{"formula": "FeCo3Ge", "sg": "No. 160", "xc": "DFT (r2SCAN)", "formation energy [eV per atom]": -0.09}
{"formula": "ZnIn2Se2S2", "sg": "No. 111", "xc": "r²SCAN+rVV10", "formation energy [eV per atom]": -0.77}
{"formula": "Ca2ZnGa3", "sg": "No. 8", "xc": "DFT (r2SCAN)", "formation energy [eV per atom]": -0.55}
{"formula": "orthorhombic distrontium germanide", "xc": "optB86b-vdW", "formation energy [eV per atom]": -0.61}
{"formula": "Cu2In2SiS6", "sg": "No. 5", "xc": "DFT (r2SCAN)", "formation energy [eV per atom]": -0.67}
{"formula": "Gd3CuO6", "sg": "No. 2", "xc": "hybrid DFT (HSE06)", "formation energy [eV per atom]": -2.77}
{"formula": "Er2AlS", "sg": "No. 63", "xc": "hybrid DFT (HSE06)", "formation energy [eV per atom]": -1.32}
{"formula": "Ti3MnCo4", "sg": "No. 166", "xc": "DFT (r2SCAN)", "formation energy [eV per atom]": -0.41}
{"formula": "Nb2CuAl3", "sg": "No. 212", "xc": "DFT (r2SCAN)", "formation energy [eV per atom]": -0.50}
{"formula": "ZrTiIr", "sg": "No. 107", "xc": "DFT (r2SCAN)", "formation energy [eV per atom]": -0.67}
{"formula": "Cu8Si", "sg": "No. 139", "xc": "optB86b-vdW", "formation energy [eV per atom]": -0.03}
{"formula": "Ca3Ti5O12", "sg": "No. 167", "xc": "r²SCAN+U", "formation energy [eV per atom]": -3.37}
{"formula": "Mg3Ge9B36C", "sg": "No. 160", "xc": "DFT (r2SCAN)", "formation energy [eV per atom]": -0.09}
{"formula": "TiSi2O6", "sg": "No. 15", "xc": "DFT (r2SCAN)", "formation energy [eV per atom]": -3.10}
{"formula": "Ba2Sn2Bi", "sg": "No. 71", "xc": "r²SCAN+rVV10", "formation energy [eV per atom]": -0.75}
{"formula": "BiSc4Te3", "sg": "No. 194", "xc": "DFT (r2SCAN)", "formation energy [eV per atom]": -1.22}
{"formula": "Ca2VO3", "sg": "No. 12", "xc": "r²SCAN+U", "formation energy [eV per atom]": -2.89}
{"formula": "Pd13B2", "sg": "No. 2", "xc": "DFT (r2SCAN)", "formation energy [eV per atom]": -0.17}
{"formula": "PtGeS", "sg": "No. 29", "xc": "DFT (r2SCAN)", "formation energy [eV per atom]": -0.68}
{"formula": "Ti2Sn3O10", "sg": "No. 65", "xc": "DFT (r2SCAN)", "formation energy [eV per atom]": -2.43}
{"formula": "Y2VO4(AsO4)", "sg": "No. 119", "xc": "r²SCAN+U", "formation energy [eV per atom]": -2.97}
{"formula": "ZnAl5O8", "sg": "No. 216", "xc": "DFT (r2SCAN)", "formation energy [eV per atom]": -2.84}
{"formula": "PuPtP", "sg": "No. 194", "xc": "DFT (r2SCAN)", "formation energy [eV per atom]": -1.33}
{"formula": "TiTa2C", "sg": "No. 65", "xc": "DFT (r2SCAN)", "formation energy [eV per atom]": -0.39}